First-principles data

We ran r2SCAN meta-GGA on Pd4S (space group P-421c) (+2% uniaxial strain along [110]) and found that its density of states within about 0.2 eV of the Fermi energy is 0.511 states/eV per atom, its strain energy per atom is 2.106 meV/atom and its σ (uniaxial, tension positive) is 2.231 GPa.
When PtPdZn (space group I4mm, #107) is calculated with DFT (PBEsol), the C13 is 187.6 GPa, the C33 is 233.1 GPa, the C44 is 100.3 GPa, the Drude ħω_p (rms average over x, y and z) is 6.888 eV, the in-plane Drude plasma frequency is 7.114 eV and the free-carrier plasma energy in the c direction is 6.413 eV.
We ran PET-OMat-S+D3(BJ) (machine-learned potential) on Ga5P2Sb3 (space group I-4m2) (on the lattice of Al5P2Sb3) (remark: without LO-TO splitting) and found that its ω_max(Γ) is 327 1/cm.
When Sn7Si9 (space group R3m, #160) is calculated with PET-OMAD-S (machine-learned potential), the bulk modulus is 59 GPa.